Computed values

- intermetallic MgHfPtZn (F-43m, No. 216): optB86b-vdW elastic modulus C<sub>44</sub> 76.24 GPa, Poisson's ratio ν<sub>H</sub> in the Hill approximation 0.337, longitudinal sound speed in the polycrystalline material 4.132 km/s, transverse acoustic velocity v<sub>T</sub> in polycrystalline form 2.047 km/s, Debye temperature from elastic constants 266.8 K